Simulation summary

Calculations on the calcium–vacancy complex (Ca_Hf–Va_O) in monoclinic HfO2 (P21/c) (most stable geometry for each charge state) with DD-r2SCAN (remark: not checked against measurements) yield a lowest principal value of the elastic dipole (positive if it expands the crystal) (charge 0) of 6.3 eV, a middle principal value of the elastic dipole (positive if it expands the crystal) (charge 0) of 7.6 eV and a highest principal value of the elastic dipole (positive if it expands the crystal) (charge 0) of 8.4 eV.
Calculations on the nitrogen–lithium complex (N_O–Li_i) in alpha-quartz SiO2 (P3221) (most stable geometry for each charge state) with DD-r2SCAN (remark: the supercell may bias an open shell's anisotropy; not checked against measurements) yield a lowest principal value of the elastic dipole (positive if it expands the crystal) (charge +1, Fermi level at the valence band top) of -0.3 eV, a middle principal value of the elastic dipole (positive if it expands the crystal) (charge +1, Fermi level at the valence band top) of 2.1 eV and a highest principal value of the elastic dipole (positive if it expands the crystal) (charge +1, Fermi level at the valence band top) of 3.4 eV.
Calculations on the germanium–strontium complex (Ge_Zr–Sr_Zr) in monoclinic ZrO2 (P21/c) (most stable geometry for each charge state) with HSE (remark: not checked against measurements) yield a lowest principal value of the elastic dipole (positive if it expands the crystal) (charge -2, Fermi level at the valence band top) of 1.4 eV, a middle principal value of the elastic dipole (positive if it expands the crystal) (charge -2, Fermi level at the valence band top) of 7.6 eV and a highest principal value of the elastic dipole (positive if it expands the crystal) (charge -2, Fermi level at the valence band top) of 23.0 eV.
With HSE, we obtain for the gallium–tellurium complex (Ga_Si–Te_Si) in diamond cubic Si (most stable geometry for each charge state) a lowest principal value of the elastic dipole (positive if it expands the crystal) (charge +1, Fermi level at the valence band top) of 9.4 eV, a middle principal value of the elastic dipole (positive if it expands the crystal) (charge +1, Fermi level at the valence band top) of 10.0 eV and a highest principal value of the elastic dipole (positive if it expands the crystal) (charge +1, Fermi level at the valence band top) of 10.0 eV.
With r²SCAN, we obtain for Rh on Ga's site in zinc-blende GaAs (F-43m) (in its lowest form at each charge) a lowest principal value of the elastic dipole (positive if it expands the crystal) (charge +1, Fermi level at the valence band top) of -3.5 eV, a middle principal value of the elastic dipole (positive if it expands the crystal) (charge +1, Fermi level at the valence band top) of -2.7 eV and a highest principal value of the elastic dipole (positive if it expands the crystal) (charge +1, Fermi level at the valence band top) of 3.3 eV.
Calculations on the calcium–hydrogen complex (Ca_Al–H_i) in 2H-AlN (most stable geometry for each charge state) with HSE (remark: not checked against measurements) yield a lowest principal value of the elastic dipole (positive if it expands the crystal) (charge 0) of 15.4 eV, a middle principal value of the elastic dipole (positive if it expands the crystal) (charge 0) of 19.9 eV and a highest principal value of the elastic dipole (positive if it expands the crystal) (charge 0) of 19.9 eV.
Calculations on Hf on Al's site next to a vacancy of O in θ-Al2O3 (C2/m) (in its lowest form at each charge) with r²SCAN (remark: not checked against measurements) yield a lowest principal value of the elastic dipole (positive if it expands the crystal) (charge +1, Fermi level at the valence band top) of 7.6 eV, a middle principal value of the elastic dipole (positive if it expands the crystal) (charge +1, Fermi level at the valence band top) of 9.5 eV and a highest principal value of the elastic dipole (positive if it expands the crystal) (charge +1, Fermi level at the valence band top) of 10.1 eV.
Calculations on rhodium incorporated on the germanium sublattice (Rh_Ge) in tetragonal GeO2 (most stable geometry for each charge state) with r²SCAN (remark: not checked against measurements) yield a lowest principal value of the elastic dipole (positive if it expands the crystal) (charge -1, Fermi level at the valence band top) of 5.2 eV, a middle principal value of the elastic dipole (positive if it expands the crystal) (charge -1, Fermi level at the valence band top) of 9.8 eV and a highest principal value of the elastic dipole (positive if it expands the crystal) (charge -1, Fermi level at the valence band top) of 13.1 eV.